Computed values

With r2SCAN, we obtain for Sc4CoCu3 (P4/mmm) a Co magnetic moment of 1.33 μ_B. Calculations on rhombohedral Co9Mn2Sc (No. 166) with r2SCAN yield a Sc magnetic moment of -0.36 μ_B and a Mn magnetic moment of 3.80 μ_B. With r2SCAN, we obtain for tetragonal Ru3MoV2 (No. 123) a V magnetic moment of 0.32 μ_B. Calculations on monoclinic IrSr4Ba (No. 12) with r2SCAN yield a Ba magnetic moment of 0.11 μ_B and an Ir magnetic moment of 0.12 μ_B. With r2SCAN, we obtain for monoclinic Pt2Rh5Ni5 (No. 12) a Pt magnetic moment of 0.41 μ_B. Calculations on tetragonal FeAgTlBr4 (No. 82) with r2SCAN+U+rVV10 yield a Fe magnetic moment of 3.59 μ_B. With r2SCAN+U, we obtain for monoclinic In3CeCl6 (No. 14) a Ce magnetic moment of 0.99 μ_B. Calculations on rhombohedral Mn3FeP6O24 (No. 146) with r2SCAN+U yield a Fe magnetic moment of 3.56 μ_B. Calculations on monoclinic CoSc4Sb (No. 15) with r2SCAN yield a Co magnetic moment of -0.25 μ_B. Calculations on RbPuF6 (R-3) with r2SCAN+U yield a Pu magnetic moment of 2.68 μ_B. Calculations on monoclinic Cu2K2RbCl6 (No. 12) with r2SCAN+rVV10 yield a Cu magnetic moment of 0.34 μ_B. Calculations on cubic SnCuRhMn (No. 216) with r2SCAN yield a Mn magnetic moment of 3.97 μ_B, a Rh magnetic moment of 0.16 μ_B and a Sn magnetic moment of -0.03 μ_B.